First-principles data

[r2SCAN] amorphous GaZnO_x (Ga/Zn = 1/1), O atom (bonded to 1 Ga and 3 Zn; 2.88 Å from the defect) at interstitial H (charge -1; as a hydroxyl; nearest metals Zn at 2.2 Å, Zn at 2.3 Å, Ga at 2.4 Å, Ga at 2.5 Å and Zn at 2.6 Å) (remark: such values missed their lab check; a learned potential made the glass; metals trap two of the electrons; includes a lasting rearrangement of the glass): NQCC C_Q for ¹⁷O = -2.74 MHz, η (EFG) = 0.84
[BEEF-vdW on rev-vdW-DF2 geometries] pristine ZrN(100), ordered monolayer of the thiol C10H5F17S (R-SH → RS* + ½ H2, R = 1H,1H,2H,2H-perfluorodecyl), Γ = 3.82 molecules nm⁻², 2/cell (remark: not checked against measurements): ΔE_rxn per molecule (vs uncoated surface + gas, negative if favourable) = -2.41 eV, work function of the bare surface = 2.70 eV
[r2SCAN on r2SCAN+rVV10 geometries] hydroxyl-covered wurtzite-type ZnO(0001) bearing 5.6 bridge-bonded OH groups per square nanometer, C atom (bonded to O, and to O and Zn of the surface) of intact adsorbed CO, at a coverage of 0.92/nm² (remark: the slab has an unscreened polarization field; a bond of the surface opens): Q_Bader of C (ground state) = 1.29 e, Bader charge on C in the core-hole state, including the charge of the hole = 0.45 e, adsorbate's uptake of Bader electrons in response to core ionisation (overstates the charge transfer) = 1.18
[r2SCAN+rVV10] α-cristobalite SiO2(101) with 4.9 single silanols per nm², reaction O-Ti(C5H5)(NMe2)2* + NH3 → O-Ti(C5H5)(NH2)(NMe2)* + HNMe2 (co-reactant's ligand exchange; following O-H* + TiCp(NMe2)3 → O-Ti(C5H5)(NMe2)2* + HNMe2; the grafted Ti is bonded to one O of the surface), 1.63 nm² cell: calculated energy gap of the unreacted thin slab including surface states = 3.26 eV, calculated final-state band gap E_g of the thin slab (with surface states, without any gas-phase product) = 3.34 eV
[PBEsol ΔSCF on r2SCAN+rVV10 geometries] a-HfO2 (6.7 F/nm²), surface Hf atom (bonded to 3 O and 3 F, and to O of the adsorbate; 2.7 Å below the adsorbate-free surface's top heavy atom) beside intact adsorbed EtOH, at a coverage of 0.84/nm² (remark: its lab check passed, but had no case like this; one small patch, and a learned potential made the glass; the surface is metastable, as it has a lower form; its calibration, in a metal, may not carry over; a bond of the surface opens; less sure for a transition metal in a compound): Hf 4f7/2 core-level binding energy (CLBE, from the surface's pre-adsorption vacuum level, aligned to one measured peak) = 22.18 eV
[ωB97M-V/C-PCM//B3LYP-D4] breaking of the Ta-O bond in a cluster model of Ta2O5, TaO(OH)2-OTaO(OH)2, on reaction with HF in the aqueous phase, no extra explicit H2O, [etchant] = 1 M, pathway where the new group coordinates to the metal first (remark: this method missed its lab check; the metal has fewer neighbors than in many solids, so may react far more easily than its film; the metal may hold too few waters; ωB97M-V's barriers on metals are below measured ones; forms with a further bridge, which can be much lower, were left out): effective activation Gibbs energy at 25 °C (maximum rise above the lowest preceding minimum, reactants included) = 87.0 kJ mol⁻¹, per-bond log10 TST rate (rate in s⁻¹) for 1 M etchant at T = 25 °C = -2.5
[HSE06] diffusion of the interstitial H along the Σ19 (331)[1-10] symmetric tilt grain boundary in diamond-cubic Si, charge 0 (remark: not checked against measurements; a filled level lies in the conduction band, so the defect's own charge may not be the cell's): E_m along [1-10] = 0.54 eV, lowest activation energy for migration along the boundary minus that in the bulk = 0.14 eV, migration barrier in the easiest direction minus the bulk's, plus the segregation energy = -0.32 eV
[RPBE on r2SCAN+rVV10 geometries] (0001)-oriented wurtzite Al0.67Sc0.33N between shorted (111)-oriented platinum electrodes, 8 cation planes, zigzag-chain alloy, strained fcc platinum electrodes, atomically sharp interfaces, single domain, Ru interlayer substituting the first metal plane of the top electrode, polarization pointing toward the top electrode (remark: not checked against measurements): out-of-plane electric field E_z inside the film (negative if antiparallel to P) = 0.1 MV/cm
[HSE06 + one-dimensional multiphonon theory] corundum (Al2O3), vacant O site complexed with a vacant O site, total magnetic moment 0 μB for q = 0 and 1 μB for q = -1 (remark: such values missed their lab check badly, and real capture can be far faster): direct multiphonon electron capture cross-section at 300 K, charge state 0 = 8.7e-14 cm², direct multiphonon electron capture cross-section at 150 K, charge state 0 = 1.3e-13 cm², direct multiphonon electron capture cross-section at 450 K, charge state 0 = 6.5e-14 cm², C_n (300 K, direct multiphonon capture, defect charge q = 0 before capture) = 1.6e-06 cm³/s, activation energy of the electron capture cross-section near 300 K, charge state 0 = -0.02 eV
[r2SCAN] Al0.75Sc0.25N in the flat-layer P6_3/mmc-type hexagonal structure (planarity imposed), cation sites 6.25% occupied by Hf and 2.08% vacant for charge neutrality, in-plane lattice fixed to that of wurtzite (0001) at -2% biaxial strain, one Al32Sc12Hf3N48 special quasirandom structure (remark: not checked against measurements): a lattice parameter = 3.211 angstrom, lattice parameter c = 4.639 angstrom
[B3LYP-D4/C-PCM] the second transition state in the aqueous cleavage of the Si-H bond of Si(SiH3)3-H (a cluster model of silicon) by F⁻, 2 further explicit waters, etchant at 1 mol/L, associative path; at this point: Si-H breaks and H transfer: Si-H bond distance (bond to the leaving group) = 2.419 angstrom, magnitude of the imaginary frequency ν‡ = 178 cm^-1
[r2SCAN ΔSCF] amorphous InGaZnO4 of low density (5.24 g/cm³), Zn atom (with a share of the trapped electrons; neighbours O at 2.01, 2.02 and 2.03 Å; nearest metal Zn at 2.56 Å; 1.86 Å from the defect) at an O vacancy with one H 3.7 Å away (charge -1; as H on metal; the missing O was bonded to 1 In and 2 Zn; the metals nearest to the vacant site are In at 1.7 Å, Zn at 1.8 Å, Zn at 1.9 Å, Zn at 2.5 Å and Zn at 3.2 Å) (remark: not checked against measurements; a learned potential made the glass; metals trap two of the electrons, and in HSE06 such forms are almost never as stable as charge +1; without the cell's charged background, about 0.2 eV higher per unit of positive charge): Zn 2p XPS binding energy shift vs. the mean over Zn atoms in the defect-free film = 0.14 eV
[rev-vdW-DF2] bare (111)-oriented rhodium surface, ordered monolayer of the thiol C6H5F9S (R-SH → RS* + ½ H2, R = 1H,1H,2H,2H-perfluorohexyl), Γ = 2.3 molecules nm⁻², 1/cell (remark: this kind of calculation missed its lab check): d_SAM (top uncoated-surface atom to top adsorbate atom, excl. H) = 7.2 angstrom
[RPBE ΔSCF on r2SCAN+rVV10 geometries] bare Ta(110), F atom (bonded to 3 Ta of the surface; one of 2 alike) of reacted XeF2 (split into Xe (with no bond to the surface) and 2 × F (on Ta)), coverage 0.81 per nm² (remark: not checked against measurements; other products may be lower): F 1s binding energy shift relative to F bonded to Xe in gas-phase XeF2 (work function of the adsorbate-free surface added) = -1.29 eV
[HSE06 on r2SCAN geometries] amorphous In-Ga-Zn oxide (In:Ga:Zn = 2:3:1), O atom (bonded to 2 Ga and 1 Zn; 3.47 Å from the defect) at an O vacancy holding one H (charge -1; as H on metal; the missing O was bonded to 1 In, 2 Ga and 1 Zn; nearest metals Zn at 1.6 Å, Ga at 2.0 Å, Ga at 2.1 Å, In at 2.5 Å and Ga at 2.9 Å) (remark: such values missed their lab check; a learned potential made the glass; it may ionize in a larger cell; metals trap two of the electrons, and in HSE06 such forms are almost never as stable as charge +1): NQCC C_Q for ¹⁷O = 5.06 MHz
[B3LYP-D4/C-PCM with no outer waters] aqueous species V(NH2OH)(H2O)5³⁺, octahedral, triplet, ligand bound by 1 O on N, protonated at amine N; ligand, in any protonation state: hydroxylamine: O-H bond distance (most positive H) = 0.973 angstrom, zero-point energy correction = 444.7 kJ mol⁻¹, CN of V = 6